Simulation summary

According to GGA-PBEsol, monoclinic gallium(III) selenide (+3% biaxial strain in the (010) plane) has an energy relative to the unstrained cell of 10.70 meV/atom and a mean in-plane stress, positive in tension of 2.231 GPa.
At the vdW-DF2 level, delafossite CoO₂Pd in R3̄m (-1.2% biaxial strain in the (0001) plane) shows a volume of 11.2 Å³ per atom.
At the HSE06 level, rhombohedral Al₂As₃In₃Sb₂ in R3m (-1% uniaxial strain along [1-100]) shows a calculated band gap of 0.19 eV.
At the r2SCAN+D3(BJ) level, tetragonal AgInO₄Sn in I4̄ (remark: doubtful: it relaxed to a cell whose proportions differ from the given one's by over 8%) shows a mean electron mass of 0.26 electron masses.
At the GGA-PBEsol level, rhombohedral Au₂In₃Sn in R3m (remark: without LO-TO splitting) shows a top optical phonon of 132 cm⁻¹.
According to evGW@r2SCAN, monoclinic Cd₂Cs₂SSe₂ in C2/m (+1% biaxial strain in the (100) plane) has a calculated smallest direct gap of 3.016 eV.
At the GGA-PBEsol level, rhombohedral Mg₂Rh₃Sc₂ in R3̄m shows a bulk modulus of 101 GPa.
According to r²SCAN, hexagonal Ni₂PdSn in P6₃/mmc has a density of states within about 0.2 eV of the Fermi level of 0.617 states/eV per atom.
At the vdW-DF3-opt1 level, PdAu2 in C2/m shows a density of states within about 0.2 eV of the Fermi level of 0.367 states/eV per atom.
According to r²SCAN, BaSr2CaSeS3 in Pm has a volume of 28.8 Å³ per atom.
According to PET-OMAD-S (machine-learned potential), trigonal MgSe₃TeZn₃ in P3m1 (remark: without LO-TO splitting) has a top optical phonon of 299 cm⁻¹.
At the LDA level, rhombohedral BiIn₂O₆Sb in R3 shows a mean electron mass of 1.22 electron masses.